r2SCAN run on Si at a Ni site of the metastable coincidence interface joining the (110) face of NiAl to the N-terminated (0001̄) face of wurtzite AlN, one impurity atom per 0.93 nm², near-coincidence match of 8:11 surface cells, in-plane rotation 12.4°, misfit accommodated by straining AlN 3.7% and -2.7% (remark: this method missed its lab check; an idealized interface, with no sites tried inside the AlN; the clean interface may be only metastable; the conductor would break within itself first; the fracture surfaces are metastable) finished: Rice-Wang ΔW_sep per solute, solute retained on the cleaved NiAl surface (< 0 embrittling) = -0.70 eV, change in work of separation per unit area, solute on the NiAl fracture surface = -0.12 J/m²
TASK on r²SCAN geometries run on CdTe (F-43m) with I on 3.12% of the Te sites (4.5×10²⁰ cm⁻³), periodic array of neutral dopants, at the undoped r2SCAN+rVV10 lattice, no spin-orbit coupling (remark: the same calculation in HSE06 missed its lab check; the sampled k-points may miss some valleys) finished: Fermi energy referenced to the VBM = 2.844 eV, absorption-edge blueshift = 0.971 eV, m*e,opt = 0.399 m_e, ħω_p = 1.25 eV
LDA on r²SCAN+rVV10 geometries run on a shorted capacitor of tetragonal (P4mm) PbZr0.5Ti0.5O3 (001) between Ni-ended NiAl(001) electrodes, 17 cation planes thick, ending in PbO, ordered alloy, CsCl-type NiAl strained to fit the film, abrupt single-domain model (remark: the same calculation in HSE06 missed its lab check) finished: n-type Schottky barrier with polarisation pointing away from the interface = 1.23 eV, electron barrier height for polarization directed toward the interface = 0.54 eV, Schottky barrier for holes ΦBp (P away from the contact) = 1.11 eV, φBp at the interface where P points from the film into the electrode = 1.81 eV
PBEsol on rescaled r²SCAN geometries run on AuAl₂ (purple plague) in Fm3̄m, Ar trapped at a vacancy of Au (remark: not checked against measurements) finished: log₁₀(N_vac/N_host) for a trapped Ar fraction of 0.5 at T = 100 °C = -26.0, log₁₀(N_vac/N_host) for a trapped Ar fraction of 0.5 at T = 400 °C = -15.2, log₁₀(N_vac/N_host) for a trapped Ar fraction of 0.5 at T = 800 °C = -10.1
HSE06 on r²SCAN geometries run on amorphous indium-zinc oxide (5:1 In:Zn), Zn atom (bonded to 5 O; 3.25 Å from the defect) at an O vacancy (charge +2; the missing O was bonded to 4 In; nearest metals In at 1.8 Å, In at 2.4 Å, In at 2.9 Å, In at 3.0 Å and Zn at 3.2 Å) (remark: such values missed their lab check; a learned potential made the glass) finished: QCC C_Q for Zn-67 = 18.7 MHz
DD-PBE0 on HSE06 geometries run on 4H-silicon carbide in P6₃mc, complex of a scandium substitutional on silicon and a fluorine substitutional on carbon, 4H polytype, charge +1, spin 1/2, on the hexagonal site of C and the quasi-cubic site of Si, about Cs symmetry, nucleus: Si with 4 C at 1.87 to 1.90 Å, 2.89 Å from the atom with the most spin (remark: the isotropic part lacks core polarization) finished: ²⁹Si Fermi contact term = -38.9 MHz, ²⁹Si dipolar hyperfine coupling T (A∥ = a_iso + 2T) = -3.60 MHz
PBEsol ΔSCF on r²SCAN+rVV10 geometries run on clean (101̄0) surface of GaN, F atom (bonded to Si; one of 2 alike) of intact adsorbed SiF4, θ = 1.01 nm⁻² (remark: not checked against measurements; partly dissociated, with a bond stretched by over 18%) finished: chemical shift ΔEb of the fluorine 1s binding energy relative to fluorine bonded to silicon in SiF₄ vapour = -3.08 eV
PBEsol run on a-InGaZnO₄ with 6.9 surface OH sites per nm², band of the Si-O stretch of O bonded to Ga and Si (one mode per cell) at the reacting site after the step O-SiH2(NHtBu)* + H2O → O-SiH2(OH)* + tBuNH2 (earlier: SiH2(NHtBu)2 binds at O-H and loses NHtBu as tBuNH2), 1.2 nm² supercell (remark: not checked against measurements; one small patch, and a learned potential made the glass; the product may have lower forms; rough, from few k-points) finished: absolute IR intensity A per cell (E ∥ surface, both directions summed) = 220 km/mol
r2SCAN run on interstitial Fe in a-SiN:H with 20 at.% H, net charge +1, mean of per-cell minimum-energy sites (remark: the glass is a bond-switching model) finished: atoms-in-molecules (AIM) charge on Fe = 0.95 e, total magnetisation = 3 μB
HSEsol run on corundum (alumina), complex of a magnesium substitutional on aluminum and a magnesium substitutional on aluminum, most favourable atomic arrangement for each defect charge (remark: the spin is unsure; the supercell may bias an open shell's anisotropy; not checked against measurements) finished: biaxial strain coefficient of the formation energy ((001) plane, tensile strain positive) in charge state +1, Fermi energy at the valence-band maximum = -209 meV/%, lowest slope of formation energy vs. tensile strain among defect orientations, uniaxial stress along [100], charge +1, Fermi level at the valence band maximum = -112 meV/%, upper limit over orientations of the formation energy vs. tensile strain slope, uniaxial stress along [100], charge +1, Fermi energy at the valence band edge = -50 meV/%
r²SCAN+rVV10 on r²SCAN geometries run on single Ag impurity in carbon-doped silicon oxide (SiCOH) with 25% CH₂ bridging, q = -1 e, Fermi level in mid-gap, arithmetic mean over the global-minimum sites of the cells (remark: not checked against measurements; the glass is a bond-switching model) finished: formation energy in the Ag-rich limit (bulk Ag reference) = 3.20 eV, solution energy relative to an isolated Ag atom = 0.03 eV
r²SCAN+rVV10 run on hydrogenated amorphous carbon with 36 atomic percent hydrogen (simulated as C₉₆H₅₄), reaction C=C + NH3 → C(NH2)-CH of one molecule with one C=C bond, at one 1.35 Å bond picked for a low transition state and for a low product, with the attacked C bonded to 1 H and 2 C, and the double bond's other C to 1 H and 2 C at angles of 118° and 126° to the bond, at the transition state (remark: the glass is a bond-switching model) finished: imaginary frequency ωi of the unstable mode in an otherwise rigid glass = 1003 cm^-1, distance from the attacked C to the double bond's other C = 1.53 Å, d(C–N) between the attacked atom and the N from the molecule = 1.55 Å, distance between the attacking molecule's nitrogen and the transferring hydrogen = 1.15 Å, distance from the double bond's other C to the transferred H = 1.71 Å
r2SCAN run on oxygen vacancy with incorporated hydrogen near the interface between amorphous HfO₂ and the amorphous SiO₂ beneath it, within non-crystalline HfO₂, 2.0 Å from interface no. 1 (remark: one site in one model; shallow levels aren't counted; the passivant doesn't stay bonded at the defect; a nearby site is lower; a lower state of another sort isn't counted; includes a wider rearrangement of the stack) finished: preferred charge state for a Fermi level at the valence band top of amorphous HfO₂ = 3 e, thermodynamically stable charge state for EF at the a-HfO₂ CBM = -3 e
optB88-vdW//rev-vdW-DF2 run on *CH₃ decomposition to *CH₂ + *H over Rh(211) already covered by 7.5 CH₃/nm², 1.07 nm² surface supercell (remark: the same calculation in rev-vdW-DF2 missed its lab check on clean surfaces' barriers; an adsorbed state may be short-lived; the layer rearranges into a higher form than its reference, and a lower one may exist) finished: transition-state energy relative to the separately adsorbed products = 0.66 eV
r2SCAN run on glassy Ga₂O₃, Ga atom (bonded to 5 O; to 4 O without the defect; 3.44 Å from the defect) at interstitial H (charge -1; as H on metal; nearest metals Ga at 1.5 Å, Ga at 2.5 Å, Ga at 2.8 Å, Ga at 3.0 Å and Ga at 3.2 Å) (remark: not checked against measurements; a learned potential made the glass; usually not the lowest form at this charge; includes a lasting rearrangement of the glass; without the cell's charged background, about 0.2 eV higher per unit of positive charge; with the core hole its sign may differ) finished: initial-state Ga 1s core-level binding energy shift relative to the Ga average in the defect-free film = -0.42 eV, initial-state chemical shift of the Ga 1s XPS binding energy from the same atom's defect-free value = -0.64 eV
HSE06 on r²SCAN+rVV10 geometries run on 5-layer stack of H-MoTe2 in AbA BcB CaC BcB CaC stacking, stacking listed bottom to top, anions in uppercase (remark: not checked against measurements) finished: theoretical bandgap energy = 1.3 eV